{"formula": "NiTa2F12", "sg": "P-1", "case": "sheet, 1 layer", "xc": "HSE03", "electron affinity [eV]": 4.09}
{"formula": "Cr5Fe3", "sg": "Cmmm, No. 65", "case": "(010) surface, 9.9 Å film", "xc": "r2SCAN+rVV10", "remark": "doubtful", "density of states within about 0.2 eV of the Fermi energy [states/eV per atom]": 0.644, "degree of spin polarisation around E_F [%]": -29.90, "maximum spin magnetic moment on a single atom [Bohr magnetons]": 3.000}
{"formula": "HfRhSn", "sg": "P-62c", "xc": "HSE06 hybrid DFT", "density of states within about 0.4 eV of the Fermi energy [states/eV per atom]": 0.252}
{"formula": "InGaAl3As5", "sg": "Cm, No. 8", "case": "(010) surface, 4.1 Å film", "xc": "r2SCAN meta-GGA", "electron affinity [eV]": 3.56}
{"formula": "Zn3CuSn3SiP8", "sg": "C2", "xc": "PET-MAD-S 1.6 (machine-learned potential)", "isotropic aggregate V_S [km/s]": 3.019, "elastic-constant Debye temperature T_D [K]": 360.6}
{"formula": "AgCu2O4", "sg": "C2/c, No. 15", "case": "F_O, 1 in 16", "xc": "DFT-LDA", "remark": "doubtful: it includes the strain energy of another functional's geometry", "energy of substitution [eV]": -1.08}
{"formula": "fluorite-type gold dialuminide", "case": "Mn_Al, 1 in 16", "xc": "DFT (PBEsol)", "energy of substitution [eV]": 1.41}
{"formula": "PdSe", "sg": "P42/mmc", "case": "(101) surface, 12.7 Å film", "xc": "DFT-LDA", "remark": "doubtful: it includes the strain energy of another functional's geometry", "specific surface energy [J m-2]": 0.62}